Calculated properties

formula	space group	system	theory	remark	E_f [eV]
CSi3	P-4m2, tetragonal	neutral vacant Si site (next to 2 C), 32-atom cell, Si-rich	PBEsol	-	0.75
VTaSe4	P-6m2	neutral V-on-Ta antisite, under -0.8% of biaxial strain in the (0001) plane, 24-atom cell, from the pure elements	PET-OMat-S (machine-learned potential)	doubtful: it includes the strain energy of another functional's geometry	0.20
LaYAl2O6	Imm2	neutral Y vacancy, 40-atom cell, from the pure elements	r2SCAN	-	13.15
Mg2CaI6	-	neutral vacant I site (next to 3 Mg) in a sheet, 27-atom cell, from the pure elements	PBEsol	-	3.46
Ti2NO	R-3m, rhombohedral	neutral vacant N site, 28-atom cell, from the pure elements	PBEsol	-	3.93
AlBNSb	R3m, rhombohedral	neutral vacant B site, 28-atom cell, from the pure elements	r2SCAN+rVV10	doubtful: it includes the strain energy of another functional's geometry	-1.18
ordered In0.375Al0.625P	Cm, monoclinic	neutral Al-on-P antisite (site 7 of 8), 32-atom cell, from the pure elements	r2SCAN	doubtful: it includes the strain energy of another functional's geometry	4.03
t-Se	-	neutral monovacancy, 27-atom cell, from the pure elements	LDA	doubtful: it includes the strain energy of another functional's geometry	1.55
ordered Hf0.9Zr0.1	P-6m2, hexagonal	neutral vacant Hf site (site 5 of 5), 40-atom cell, Zr-rich	PET-OMat-S (machine-learned potential)	-	2.34
Al4Te2SeS	P3m1	neutral Al vacancy (site 1 of 4), 32-atom cell, from the pure elements	PBE+D3	doubtful: it includes the strain energy of another functional's geometry	1.41
2H-MoSe2	-	neutral vacant Mo site, 24-atom cell, Mo-rich	PBE+D3(BJ)	-	5.26
BiSbTe3	R3m	neutral Te vacancy (next to 3 Bi and 3 Sb), 35-atom cell, from the pure elements	PET-OMat-S+D3(BJ) (machine-learned potential)	-	1.80
AlCo2Nb	P4/mmm, tetragonal	neutral vacant Al site, 32-atom cell, from the pure elements	MACE-MPA-0 (machine-learned potential)	-	3.33
MoHfN2	P-6m2, hexagonal	neutral vacant Mo site, 32-atom cell, from the pure elements	PBEsol	-	0.19
GaNaO2	R-3m, rhombohedral	neutral H in an interstitial position, 28-atom cell, from the pure elements	LDA	doubtful: it includes the strain energy of another functional's geometry	2.42
Sn4As3	R-3m, rhombohedral	neutral vacant Sn site (3-fold site), 28-atom cell, Sn-rich	r2SCAN	-	0.81